{"formula": "Ruddlesden–Popper antiperovskite Li7O2Br3", "case": "neutral Br monovacancy (VBr) (12-fold site), 24-atom cell", "xc": "DFT-HSE06", "mean outward shift of the defect site's first shell of neighbours [Å]": -0.031, "largest shift of a host atom [Å]": 0.055}
{"formula": "Pt5S4Se5Te", "sg": "P3m1", "case": "neutral S-on-Se antisite (site 4 of 5), 45-atom cell", "xc": "r²SCAN+D3(BJ)", "mean outward shift of the defect site's first shell of neighbours [Å]": -0.048, "largest shift of a host atom [Å]": 0.059}